Simulation summary

[r2SCAN meta-GGA] double perovskite Ba2InSbO6: root-mean-square displacement of Ba along one axis at 0 K = 0.035 angstrom, root-mean-square displacement of In along one axis at 0 K = 0.030 angstrom, root-mean-square displacement of Sb along one axis at 0 K = 0.027 angstrom, root-mean-square displacement of O along one axis at 0 K = 0.062 angstrom
[HSE06 + SOC] β-PbO2, positive charge carriers (holes): absolute Seebeck coefficient S(T = 300 K) at doping level N = 1e+18 cm⁻³ = -39 μV/K, absolute Seebeck coefficient S(T = 300 K) at doping level N = 1e+19 cm⁻³ = 152 μV/K, absolute Seebeck coefficient S(T = 300 K) at doping level N = 1e+20 cm⁻³ = 289 μV/K, absolute Seebeck coefficient S(T = 300 K) at doping level N = 1e+21 cm⁻³ = 128 μV/K
[r2SCAN + SOC] tetragonal KNbF6 (P42/mcm, no. 132), free carriers (electrons) (remark: The electrons are so heavy that they may hop rather than move in bands, which the calculation assumes): absolute Seebeck coefficient S(T = 600 K) at doping level N = 1e+18 cm⁻³ = -875 μV/K, absolute Seebeck coefficient S(T = 600 K) at doping level N = 1e+19 cm⁻³ = -677 μV/K, absolute Seebeck coefficient S(T = 600 K) at doping level N = 1e+20 cm⁻³ = -478 μV/K, absolute Seebeck coefficient S(T = 600 K) at doping level N = 1e+21 cm⁻³ = -277 μV/K
[r2SCAN meta-GGA] Al2SiO5 (Pnnm): root-mean-square displacement of Al along one axis at 298 K = 0.062 angstrom, root-mean-square displacement of Si along one axis at 298 K = 0.055 angstrom, root-mean-square displacement of O along one axis at 298 K = 0.070 angstrom